Crystal	System	Functional	Minimum Co–O(ligand) Wiberg bond order	Highest Wiberg bond order from Co to the ligand's O	Lowest Co–H2O bond order (Wiberg)	Highest WBI among the Co–H2O bonds
[Co(NO₃)₂(H₂O)₄]⁺(aq)	octahedral, singlet, ligand bound by 2 O; ligand, in any protonation state: nitrate	ωB97M-V/SMD//B3LYP-D4 with no outer waters	0.38	0.40	0.33	0.38